{"compound": "triclinic Sn2P2O7", "system": "(001) face, Sn-terminated, with O beneath", "method": "r²SCAN", "surface energy [J/m^2]": 0.3}
{"compound": "BaMn(CO3)2", "space_group": "R-3", "system": "(10-14) surface, ending in O over O and O", "method": "r2SCAN+U", "surface energy [J/m^2]": 0.4}
{"compound": "Nb2C", "space_group": "P-3m1", "system": "(01-11) surface, ending in Nb over C", "method": "r²SCAN", "surface energy [J/m^2]": 2.5}
{"compound": "orthorhombic Ta2NiSe5", "system": "(010) face, terminated by 2 Se, with 2 Se and Se beneath", "method": "r2SCAN+rVV10", "surface energy [J/m^2]": 0.2}
{"compound": "BeSnSb2", "space_group": "No. 122", "system": "(110) face, Sb-terminated, with BeSn beneath", "method": "r2SCAN+rVV10", "surface energy [J/m^2]": 0.8}
{"compound": "BaCr2As2", "space_group": "I4/mmm", "system": "(103) surface, ending in Cr over As", "method": "r²SCAN", "surface energy [J/m^2]": 0.7}
{"compound": "Sc3MgRu2", "space_group": "No. 123", "system": "(100) face, terminated by a half layer of MgRu2, with 3 Sc beneath", "method": "r²SCAN", "surface energy [J/m^2]": 1.8}
{"compound": "C16H20Cl2FeMnN6O2", "space_group": "No. 2", "system": "(010) face, H-terminated, with N beneath", "method": "r2SCAN+rVV10", "surface energy [J/m^2]": 0.2}
{"compound": "Dy3GaS6", "space_group": "No. 36", "system": "(110) face, S-terminated, with Dy, S and S beneath", "method": "r²SCAN", "surface energy [J/m^2]": 0.7}
{"compound": "zinc-blende GaAs", "system": "(100) face, terminated by a half layer of Ga, with As beneath", "method": "r²SCAN", "surface energy [J/m^2]": 1.0, "measured": "GaAs (F-43m): surface energy 0.76 J/m² (single crystal, (110) face, double cantilever beam)"}
{"compound": "zinc-blende AlAs", "space_group": "F-43m", "system": "(100) surface, ending in half a plane of Al over As", "method": "r²SCAN", "surface energy [J/m^2]": 1.2}
{"compound": "Sc3ZrCu4", "space_group": "P4/mmm", "system": "(110) surface, ending in Sc3ZrCu4 over Sc3ZrCu4", "method": "r²SCAN", "surface energy [J/m^2]": 1.5}
{"compound": "Ta2O5", "space_group": "No. 12", "system": "(311) face, terminated by a half layer of O, with Ta, a half layer of O and O beneath", "method": "r²SCAN", "surface energy [J/m^2]": 0.8}
{"compound": "Zr4Co2In4Sn", "space_group": "P2/m", "system": "(100) surface, ending in half a plane of Sn over In", "method": "r²SCAN", "surface energy [J/m^2]": 1.2}
{"compound": "Ca2PtO4", "space_group": "Pbam", "system": "(110) surface, ending in Ca over O", "method": "r²SCAN", "surface energy [J/m^2]": 1.6}
{"compound": "HfTi2Te6", "space_group": "No. 162", "system": "(0001) face, terminated by 3 Te, with HfTi2 beneath", "method": "r2SCAN+rVV10", "surface energy [J/m^2]": 0.2}